DFT results

Task: estimate the PBE result for C1 Ge1 Te4 (space group Cc, No. 9).
Answer: electron band mass 0.51 mₑ

Task: estimate the LDA result for SrCaSn2O6 (space group P4/mmm).
Answer: electron band mass 0.16 mₑ

Task: estimate the LAK result for inverse spinel Mg2SnO4 (space group Imma, No. 74) (+1.5% shear strain between [010] and [001]).
Answer: electron band mass 0.32 mₑ

Task: estimate the r2SCAN+rVV10 result for ordered Ge0.1Si0.9 (space group R3m, No. 160).
Answer: electron band mass 0.26 mₑ

Task: estimate the PBE result for LaLuSc2O6 (space group P-3m1).
Answer: electron band mass 0.92 mₑ

Task: estimate the r2SCAN result for the tantalum vanadium oxide TaVO5 (space group P2_1/m, No. 11).
Answer: electron band mass 3.15 mₑ

Task: estimate the PBE+D3(BJ) result for ordered Ga0.5Al0.5As (space group P3m1, No. 156).
Answer: electron band mass 0.07 mₑ

Task: estimate the PBEsol result for InGaAlP3 (space group Imm2) (+3% biaxial strain in the (001) plane, other dimensions held).
Answer: electron band mass 0.11 mₑ